{"compound": "K2HSBr", "space_group": "P21/m", "method": "mBEEF", "calculated smallest direct gap [eV]": 4.412}
{"compound": "TlO3Cl", "space_group": "R3m, rhombohedral", "system": "(11-20)-oriented surface, 6.0 Å thick layer", "method": "HSEsol", "calculated smallest direct gap [eV]": 5.840}